First-principles data

With rev-vdW-DF2, we obtain for (CH3)3CNH2 on Ru(0001) with 2.0 preadsorbed CH2CHCHCH2 per nm² (slab cell with a surface area of 1.02 nm²) (remark: this method missed its lab check on clean surfaces) an adsorption energy (negative values indicate binding) of -1.06 eV and a shift in adsorption energy vs. the clean surface (positive if weaker) of 0.38 eV. Calculations on an In atom (bonded to 6 O; 3.97 Å from the defect) at interstitial H (charge -1; as H on metal; nearest metals In at 1.8 Å, Zn at 2.0 Å, Ga at 2.7 Å, In at 2.8 Å and Zn at 2.9 Å) in In-Ga-Zn oxide (amorphous, 3:1:2 metal atomic ratio) with HSE06 on r2SCAN geometries (remark: such values missed their lab check, which had only other elements; a learned potential made the glass; usually not the lowest form at this charge; includes a lasting rearrangement of the glass) yield a ¹¹⁵In C_Q of 186 MHz. With r²SCAN, we obtain for Cu on the W site at the tetragonal WSi2(110)/Si-terminated 3C-SiC(111) coincidence interface (solute at its lowest-energy site, one per 0.71 nm², with SiC strained -1.7% and -2.5% to fit a 4:9 surface-cell match at 0.2° rotation) (remark: an idealized interface, with no sites tried inside the SiC) a solute-to-nearest-Si distance for the Cu solute of 2.45 angstrom, a solute-to-nearest-W distance for the Cu solute of 3.09 angstrom, a solute-to-nearest-C distance for the Cu solute of 3.35 angstrom, a net Bader charge of the Cu solute of -0.12 e and a Voronoi volume of the Cu solute of 14.4 Å3. Calculations on the homogeneous gas reaction in which SnCl4 and SiF4 swap ligands to yield SnCl3F and SiClF3 with PW6B95-D3(BJ)//ωB97X-D3(BJ) (remark: not checked against measurements) yield an enthalpy of reaction at 298 K of 86.7 kJ mol⁻¹. With r²SCAN, we obtain for an O atom (bonded to 1 In and 2 Ga at 1.83 to 2.25 Å) in amorphous In-Ga mixed oxide with a molar In-to-Ga ratio of 1:2 (no defects, quench #4) (remark: such values missed their lab check; a learned potential made the glass) an oxygen-17 quadrupolar coupling C_Q of 5.21 MHz and an electric-field-gradient (EFG) asymmetry η of 0.68. Calculations on the removal of one surface atom as Ti(g) on reconstructed C54 TiSi2(001) slab with 7.7 N per nm² adsorbed (1.57 nm² slab cell) with r2SCAN+rVV10 (remark: not checked against measurements; a rebuilt layer, which a real surface needn't reach; an upper bound) yield an energy required for removal at the least strongly held site found, any ligands being taken from the surface of 6.55 eV. Calculations on the SiH3 adsorbate on the Si termination of NbSi2(10-12) with an existing CH3O adlayer (7.8 CH3O nm⁻²) (slab cell with a surface area of 1.53 nm²) with rev-vdW-DF2 (remark: this method missed its lab check on clean surfaces; the surface itself rearranges; the layer rearranges into a higher form than its reference, and a lower one may exist) yield an E_f (vs. SiH4(g), H2(g)) of 0.06 eV and a shift in adsorption energy vs. the clean surface (positive if weaker) of 0.97 eV. Calculations on H interstitial defect in the vicinity of the orthorhombic Hf0.5Zr0.5O2(100)/a-SiO2 interface (on the a-SiO2 side, 1.8 Å from interface 1, bonds: 1 O at charge +1, 1 Si at charge -1) with r²SCAN (remark: one site in one model; the same calculation in HSE06 missed its lab check) yield a trap energy above the o-Hf0.5Zr0.5O2 valence band maximum, +1/-1 transition of 2.84 eV. Calculations on the polar Pca2₁ phase of Hf0.5Zr0.5O2 with 6.25 cat.% Er and compensating vacancies on 1.56% of O sites (polar-phase (001) in-plane lattice, ε_∥ = 0%, this phase in its lowest-energy epitaxial orientation, single quasirandom Hf15Zr15Er2O63 supercell) with r²SCAN (remark: not checked against measurements) yield a minimum pseudocubic lattice parameter of 5.065 angstrom, a middle pseudocubic lattice parameter of 5.105 angstrom and a largest pseudocubic lattice parameter of 5.277 angstrom. With r2SCAN+rVV10, we obtain for an isolated slab with 4 metal-atom layers built from bulk ferroelectric Pca21 Hf0.5Zr0.5O2 in the (011) orientation (c-axis polarization, alternating hafnium and zirconium planes, uptake of 3 H2O per face, negative face gaining 1 H⁺ from the positive face, both per 37 Å² cell) (remark: not checked against measurements; some molecules are loosely bound and turn easily; sensitive to the arrangement of H; the k-mesh can miss a band edge) an EA (negative polar face) of 2.00 eV. Calculations on anion-site P-doped (4.17%) layered hexagonal Al0.75Sc0.25N, constrained flat (zero stress, one Al36Sc12P2N46 special quasirandom structure (SQS)) with HSE06 on r2SCAN+rVV10 geometries (remark: not checked against measurements) yield a total energy difference with respect to the wurtzite phase of 186.8 meV per formula unit. With harmonic transition-state theory on rev-vdW-DF2, we obtain for the reaction RhCp(CO)2* → RhCp(CO)* + CO* on Rh(211) precovered with 1.7 (Cp) per nm² (slab cell with a surface area of 1.78 nm²) (remark: this method missed its lab check on clean surfaces' barriers; the layer rearranges into a higher form than its reference, and a lower one may exist; an adsorbate's ring lies on the surface, and has nearly left its metal; the search may have missed a lower arrangement of the layer; may be too fast, as any rise to the separated fragments isn't counted) a log₁₀ of the forward rate constant k_f (s⁻¹) at 200 °C of 10.3, a log₁₀ of the forward rate constant k_f (s⁻¹) at 300 °C of 10.8 and a log₁₀ of the forward rate constant k_f (s⁻¹) at 400 °C of 11.1.